Computed values

DLPNO-CCSD(T)/CBS//B3LYP-D4 plus ωB97M-V/SMD solvation gives the aqueous reaction H2O2 + [SiH(OH)(BH3)(SiH3)]⁻ → H2O + [Si(OH)2(BH3)(SiH3)]⁻ (undissociated molecules at 1 mol/L in pure water, no explicit solvent) (remark: checked against only a few measurements) a reaction Gibbs energy ΔrG at 25 °C of -443.2 kJ mol⁻¹. LAK + Boltzmann transport with a constant mean free path predicts that rock-salt SbY (geometry optimized at the r²SCAN level) (remark: not checked against measurements; without dispersion, so weakly bound layers or chains may lie too far apart) has a transverse orbital magnetoresistance ratio averaged over three axes for field times mean free path of 100 T nm of 1.8 %, a transverse orbital magnetoresistance ratio averaged over three axes for field times mean free path of 1000 T nm of 99 %, a three-axis-averaged longitudinal orbital magnetoresistance at Bλ = 100 T·nm of 0.12 % and a three-axis-averaged longitudinal orbital magnetoresistance at Bλ = 1000 T·nm of 1.7 %.